{"compound": "Sr2BiTaO6", "space_group": "Pmm2, #25", "system": "external pressure of 4 GPa", "method": "PET-OMAD-S+D3(BJ) (machine-learned potential)", "volume per atom [A^3/atom]": 15.2}
{"compound": "Rb3TiF7", "space_group": "P4/mbm, #127", "system": "(001) biaxial strain, ε = -0.5%", "method": "PBE", "calculated energy gap [eV]": 3.11}
{"compound": "InGaS2", "system": "sheet", "method": "r2SCAN", "electron effective mass m* [m₀]": 0.23}
{"compound": "Ti3TlN", "space_group": "Pm-3m", "method": "HSE06", "remark": "doubtful: the step to a band edge, which was taken from another method's bands, may not hold here", "calculated energy gap [eV]": 0.00}